DFT results

reduced-density amorphous InGaZnO₄ (ρ = 5.53 g cm⁻³), O atom (bonded to 2 In and 2 Ga; 2.86 Å from the defect) at an O vacancy holding two H (charge +2; as one H on metal and a hydroxyl; the missing O was bonded to 2 In and 1 Zn; nearest metals In at 2.1 Å, In at 2.1 Å, Zn at 2.6 Å, Zn at 3.6 Å and Zn at 3.6 Å)
functional: r²SCAN
remark: not checked against measurements; a learned potential made the glass; without the cell's charged background, about 0.2 eV higher per unit of positive charge; with the core hole its sign may differ
initial-state O 1s binding-energy shift (relative to its element's mean in the defect-free film): 0.08 eV
initial-state O 1s binding-energy shift (relative to the same atom without the defect): 0.11 eV